Formula & Case & Theory & Remark & Core-level O 1s binding-energy shift (relative to its element's mean in the defect-free film) [eV] \\
\hline
low-density a-InGaZnO4 model with ρ = 5.24 g·cm⁻³ & O atom (neighbours Ga at 1.87 Å (which has 4 O), Zn at 2.02 Å (3 O), In at 2.06 Å (4 O); 2.64 Å from the defect) at an O vacancy holding one H (charge +1; as H on metal; the missing O was bonded to 2 Ga and 1 Zn; nearest metals Ga at 1.7 Å, Zn at 1.8 Å, Ga at 2.8 Å, Zn at 3.4 Å and Ga at 3.7 Å) & HSE06 ΔSCF on r2SCAN geometries & not checked against measurements; a learned potential made the glass; the structure isn't a minimum in HSE06; includes a lasting rearrangement of the glass; without the cell's charged background, about 0.2 eV higher per unit of positive charge & 1.09 \\